First-principles data

| crystal | symmetry | theory | result |
|---|---|---|---|
| Fe2Nb2O7 | C2/m | r2SCAN+U | effective mass of electrons at an angle of 15° to [10−1] 2.1 m₀; effective mass of electrons at an angle of 2° to [101] 2.2 m₀; electron effective mass along the b axis 2.6 m₀ |
| Y2Fe3Ge5 | Ibam | r2SCAN | average QTAIM atomic volume of Y 15.0 Å^3; average QTAIM atomic volume of Fe 13.8 Å^3; average QTAIM atomic volume of Ge 19.0 Å^3 |
| La2Ru3Ir | R-3m | r2SCAN | reflectance at 450 nm 56 %; reflectance at 550 nm 63 %; reflectance at 633 nm 68 %; reflectance at 650 nm 68 % |
| LaPdAs2 | Cmcm | r2SCAN | absorptive part of the interband relative permittivity at 0.5 eV 33; absorptive part of the interband relative permittivity at 0.75 eV 20; absorptive part of the interband relative permittivity at 1 eV 17; absorptive part of the interband relative permittivity at 1.25 eV 15; absorptive part of the interband relative permittivity at 1.5 eV 13; absorptive part of the interband relative permittivity at 2 eV 16 |
| CuCd2V2O8 | P-1 | HSE06 | maximum absolute site-projected moment within Cu spheres 0.73 Bohr magnetons |
| CaY2Mg2 | Cmcm | r2SCAN | ⟨q_Bader⟩(Ca) 1.20 e; ⟨q_Bader⟩(Y) 0.43 e; ⟨q_Bader⟩(Mg) -1.03 e |
| MgMnGa2 | P4/mmm | r2SCAN | EFG tensor eigenvalue Vzz for Mg 0.03 ×10²¹ V/m²; EFG tensor eigenvalue Vzz for Mn 3.90 ×10²¹ V/m²; asymmetry parameter η of the Mn EFG tensor 0.00; modulus of the manganese nuclear quadrupole coupling e²Qq/h 31.1 MHz; maximum manganese nuclear quadrupole resonance (NQR) frequency 9.34 MHz; EFG tensor eigenvalue Vzz for Ga -4.64 ×10²¹ V/m² |
| Ba2Mg3H10 | C2/m | r2SCAN | C11 84.4 GPa; C12 17.1 GPa; C13 29.0 GPa; C22 87.8 GPa; C23 30.1 GPa; C33 52.9 GPa |